Computed values

According to r²SCAN+SOC, BaSn3S4 (No. 63) has a valence-band spin splitting of 0.00 meV, an α (VB spin splitting) of 0.00 eV Å, a CB spin splitting of 0.00 meV and a spin-splitting strength α in the conduction band of 0.00 eV Å.